ZnRuFe2N [P4/mmm, tetragonal] was studied in DFT-r2SCAN, where its N 2p PDOS per atom integrated over occupied states equals 4.2 and its centre of gravity of the occupied N 2p states with respect to the Fermi energy equals -7.20 eV. C14H19NO [Pc, monoclinic] was studied in r2SCAN+rVV10, where its N 2p PDOS per atom integrated over occupied states equals 3.8 and its occupied N 2p band centre relative to the VBM equals -4.06 eV. CoMnTi2 [P4/mmm, tetragonal] was studied in DFT-r2SCAN, where its Ti 3d PDOS per atom integrated over occupied states equals 2.9, its centre of gravity of the occupied Ti 3d states with respect to the Fermi energy equals -2.05 eV, its Mn 3d PDOS per atom integrated over occupied states equals 6.1, its centre of gravity of the occupied Mn 3d states with respect to the Fermi energy equals -1.35 eV, its Co 3d PDOS per atom integrated over occupied states equals 7.8 and its centre of gravity of the occupied Co 3d states with respect to the Fermi energy equals -2.38 eV. Sr3Fe2Ge3O12 [Ia-3d] was studied in r2SCAN+U, where its O 2p PDOS per atom integrated over occupied states equals 5.1 and its occupied O 2p band centre relative to the VBM equals -1.99 eV. Within DFT-r2SCAN, InY2LaN [P4/mmm, tetragonal] is found to have an In 5s PDOS per atom integrated over occupied states of 1.1, a centre of gravity of the occupied In 5s states with respect to the Fermi energy of -5.66 eV, an In 5p PDOS per atom integrated over occupied states of 2.5, a centre of gravity of the occupied In 5p states with respect to the Fermi energy of -1.60 eV, a N 2p PDOS per atom integrated over occupied states of 4.1 and a centre of gravity of the occupied N 2p states with respect to the Fermi energy of -3.66 eV. Cs4Ag3SrF12 [Im-3m] was studied in DFT-r2SCAN, where its Cs 5p PDOS per atom integrated over occupied states equals 5.9, its centre of gravity of the occupied Cs 5p states with respect to the Fermi energy equals -6.67 eV, its Ag 4d PDOS per atom integrated over occupied states equals 9.3, its centre of gravity of the occupied Ag 4d states with respect to the Fermi energy equals -2.86 eV, its F 2p PDOS per atom integrated over occupied states equals 5.7 and its centre of gravity of the occupied F 2p states with respect to the Fermi energy equals -3.32 eV. Y2LaCa3Te6 [C2/m, monoclinic] was studied in r2SCAN+rVV10, where its La 5d PDOS per atom integrated over occupied states equals 2.3, its La 4f PDOS per atom integrated over occupied states equals 0.2, its centre of gravity of the occupied La 4f states with respect to the Fermi energy equals -2.58 eV, its Y 4d PDOS per atom integrated over occupied states equals 2.2, its Te 5s PDOS per atom integrated over occupied states equals 1.7 and its centre of gravity of the occupied Te 5s states with respect to the Fermi energy equals -12.52 eV. C10H8Cl2N2OSV [P-1, triclinic] was studied in r2SCAN+rVV10, where its C 2p PDOS per atom integrated over occupied states equals 2.6, its occupied C 2p band centre relative to the VBM equals -5.71 eV, its O 2p PDOS per atom integrated over occupied states equals 4.5, its occupied O 2p band centre relative to the VBM equals -3.96 eV, its S 3p PDOS per atom integrated over occupied states equals 3.9 and its occupied S 3p band centre relative to the VBM equals -3.76 eV. Within r2SCAN+rVV10, C12H8CoN4 [C2/c, monoclinic] is found to have a H 1s PDOS per atom integrated over occupied states of 0.7 and an occupied H 1s band centre relative to the VBM of -6.80 eV. Within DFT-r2SCAN, Hf6CoSi2 [P-62m] is found to have a Hf 5d PDOS per atom integrated over occupied states of 3.1, a centre of gravity of the occupied Hf 5d states with respect to the Fermi energy of -1.84 eV, a Co 3d PDOS per atom integrated over occupied states of 7.9, a centre of gravity of the occupied Co 3d states with respect to the Fermi energy of -2.08 eV, a Si 3p PDOS per atom integrated over occupied states of 3.0 and a centre of gravity of the occupied Si 3p states with respect to the Fermi energy of -2.90 eV. K2PaF7 [C2/c] was studied in DFT-r2SCAN, where its K 3p PDOS per atom integrated over occupied states equals 6.0, its occupied K 3p band centre relative to the VBM equals -9.16 eV, its Pa 6d PDOS per atom integrated over occupied states equals 1.3, its occupied Pa 6d band centre relative to the VBM equals -2.73 eV, its Pa 5f PDOS per atom integrated over occupied states equals 1.3 and its occupied Pa 5f band centre relative to the VBM equals -1.66 eV. C22H26Br2N2O2 [P-1, triclinic] was studied in r2SCAN+rVV10, where its C 2p PDOS per atom integrated over occupied states equals 2.8, its occupied C 2p band centre relative to the VBM equals -4.99 eV, its H 1s PDOS per atom integrated over occupied states equals 0.7, its occupied H 1s band centre relative to the VBM equals -5.41 eV, its O 2p PDOS per atom integrated over occupied states equals 4.6 and its occupied O 2p band centre relative to the VBM equals -4.78 eV. Ca6Ag5Si [Cmmm] was studied in DFT-r2SCAN, where its Ag 4d PDOS per atom integrated over occupied states equals 9.9, its centre of gravity of the occupied Ag 4d states with respect to the Fermi energy equals -5.01 eV, its Si 3p PDOS per atom integrated over occupied states equals 4.2 and its centre of gravity of the occupied Si 3p states with respect to the Fermi energy equals -1.51 eV. Within r2SCAN+U, Ba2FeRhO6 [Fm-3m] is found to have an O 2p PDOS per atom integrated over occupied states of 5.1 and a centre of gravity of the occupied O 2p states with respect to the Fermi energy of -2.81 eV. Bi4Zn2Sr3 [C2/m, monoclinic] was studied in r2SCAN+rVV10, where its Zn 3d PDOS per atom integrated over occupied states equals 10, its centre of gravity of the occupied Zn 3d states with respect to the Fermi energy equals -7.50 eV, its Bi 6s PDOS per atom integrated over occupied states equals 1.9, its centre of gravity of the occupied Bi 6s states with respect to the Fermi energy equals -10.87 eV, its Bi 6p PDOS per atom integrated over occupied states equals 4.4 and its centre of gravity of the occupied Bi 6p states with respect to the Fermi energy equals -2.17 eV. Sn5Ni2Sc4 [P2/m, monoclinic] was studied in DFT-r2SCAN, where its Sc 3d PDOS per atom integrated over occupied states equals 2.0, its centre of gravity of the occupied Sc 3d states with respect to the Fermi energy equals -2.12 eV, its Ni 3d PDOS per atom integrated over occupied states equals 8.9, its centre of gravity of the occupied Ni 3d states with respect to the Fermi energy equals -2.18 eV, its Sn 5s PDOS per atom integrated over occupied states equals 1.5 and its centre of gravity of the occupied Sn 5s states with respect to the Fermi energy equals -7.70 eV. Within DFT-r2SCAN, Al2GaSc2 [Amm2, orthorhombic] is found to have a Sc 3d PDOS per atom integrated over occupied states of 2.0, a centre of gravity of the occupied Sc 3d states with respect to the Fermi energy of -1.61 eV, a Ga 4s PDOS per atom integrated over occupied states of 1.1, a centre of gravity of the occupied Ga 4s states with respect to the Fermi energy of -6.96 eV, a Ga 4p PDOS per atom integrated over occupied states of 2.4 and a centre of gravity of the occupied Ga 4p states with respect to the Fermi energy of -3.11 eV. Within DFT-r2SCAN, MgPd5Pt2 [Pbam] is found to have a Pd 4d PDOS per atom integrated over occupied states of 9.3, a centre of gravity of the occupied Pd 4d states with respect to the Fermi energy of -2.65 eV, a Pt 5d PDOS per atom integrated over occupied states of 9.1 and a centre of gravity of the occupied Pt 5d states with respect to the Fermi energy of -2.89 eV. Within DFT-r2SCAN, Ga9Tl3O2S13 [P-6, hexagonal] is found to have a Tl 6s PDOS per atom integrated over occupied states of 1.9, an occupied Tl 6s band centre relative to the VBM of -3.85 eV, a Tl 6p PDOS per atom integrated over occupied states of 0.7, an occupied Tl 6p band centre relative to the VBM of -2.31 eV, a Ga 4s PDOS per atom integrated over occupied states of 0.9 and an occupied Ga 4s band centre relative to the VBM of -7.30 eV. Within r2SCAN+rVV10, Cd3PI2Cl [Pm, monoclinic] is found to have a Cl 3p PDOS per atom integrated over occupied states of 5.7 and an occupied Cl 3p band centre relative to the VBM of -3.48 eV. Pd12Hf3Y [P4/mmm, tetragonal] was studied in DFT-r2SCAN, where its Y 4d PDOS per atom integrated over occupied states equals 2.0, its centre of gravity of the occupied Y 4d states with respect to the Fermi energy equals -3.06 eV, its Hf 5d PDOS per atom integrated over occupied states equals 2.7, its centre of gravity of the occupied Hf 5d states with respect to the Fermi energy equals -3.50 eV, its Pd 4d PDOS per atom integrated over occupied states equals 9.3 and its centre of gravity of the occupied Pd 4d states with respect to the Fermi energy equals -3.37 eV. MnPd15Sb4 [P4/mmm] was studied in DFT-r2SCAN, where its Sb 5p PDOS per atom integrated over occupied states equals 3.0 and its centre of gravity of the occupied Sb 5p states with respect to the Fermi energy equals -5.07 eV. InSr4Ge3 [Pmm2, orthorhombic] was studied in DFT-r2SCAN, where its In 5s PDOS per atom integrated over occupied states equals 1.4, its centre of gravity of the occupied In 5s states with respect to the Fermi energy equals -5.30 eV, its In 5p PDOS per atom integrated over occupied states equals 2.8, its centre of gravity of the occupied In 5p states with respect to the Fermi energy equals -1.58 eV, its Ge 4s PDOS per atom integrated over occupied states equals 1.6 and its centre of gravity of the occupied Ge 4s states with respect to the Fermi energy equals -8.14 eV. TaNb3Se8 [Pm] was studied in r2SCAN+rVV10, where its Ta 5d PDOS per atom integrated over occupied states equals 3.8, its Nb 4d PDOS per atom integrated over occupied states equals 4.1, its Se 4p PDOS per atom integrated over occupied states equals 4.3 and its occupied Se 4p band centre relative to the VBM equals -2.79 eV. Within r2SCAN+U, TaZrCr2O8 [Cmmm, orthorhombic] is found to have a Cr 3d PDOS per atom integrated over occupied states of 4.0, a centre of gravity of the occupied Cr 3d states with respect to the Fermi energy of -2.69 eV, a Zr 4d PDOS per atom integrated over occupied states of 1.7, a centre of gravity of the occupied Zr 4d states with respect to the Fermi energy of -4.32 eV, a Ta 5d PDOS per atom integrated over occupied states of 2.3 and a centre of gravity of the occupied Ta 5d states with respect to the Fermi energy of -4.77 eV. Within r2SCAN+U, Ti2VO6H [P21/c, monoclinic] is found to have a H 1s PDOS per atom integrated over occupied states of 0.3 and an occupied H 1s band centre relative to the VBM of -8.06 eV. Ca2Ga2SiO6(OH)2 [I-42m] was studied in DFT-r2SCAN, where its Si 3p PDOS per atom integrated over occupied states equals 0.9, its occupied Si 3p band centre relative to the VBM equals -4.07 eV, its O 2p PDOS per atom integrated over occupied states equals 5.1 and its occupied O 2p band centre relative to the VBM equals -2.07 eV. AgGa2Se4 [I-4] was studied in r2SCAN+rVV10, where its Ag 4d PDOS per atom integrated over occupied states equals 9.7, its centre of gravity of the occupied Ag 4d states with respect to the Fermi energy equals -3.47 eV, its Ga 4s PDOS per atom integrated over occupied states equals 1.0, its centre of gravity of the occupied Ga 4s states with respect to the Fermi energy equals -7.07 eV, its Ga 4p PDOS per atom integrated over occupied states equals 1.8 and its Se 4p PDOS per atom integrated over occupied states equals 4.5. Within DFT-r2SCAN, ZnAg2La5 [I4/mcm, tetragonal] is found to have a Zn 3d PDOS per atom integrated over occupied states of 9.9 and a centre of gravity of the occupied Zn 3d states with respect to the Fermi energy of -6.99 eV. Y4Cu3Ga [R-3m] was studied in DFT-r2SCAN, where its Y 4d PDOS per atom integrated over occupied states equals 2.2, its centre of gravity of the occupied Y 4d states with respect to the Fermi energy equals -2.05 eV, its Cu 3d PDOS per atom integrated over occupied states equals 9.7, its centre of gravity of the occupied Cu 3d states with respect to the Fermi energy equals -3.15 eV, its Ga 4s PDOS per atom integrated over occupied states equals 1.2 and its centre of gravity of the occupied Ga 4s states with respect to the Fermi energy equals -6.46 eV. Rb3CmO4 [P2/c, monoclinic] was studied in DFT-r2SCAN, where its O 2p PDOS per atom integrated over occupied states equals 4.9 and its occupied O 2p band centre relative to the VBM equals -2.17 eV. BaPdIn3 [I4mm] was studied in DFT-r2SCAN, where its In 5p PDOS per atom integrated over occupied states equals 2.2 and its centre of gravity of the occupied In 5p states with respect to the Fermi energy equals -2.43 eV.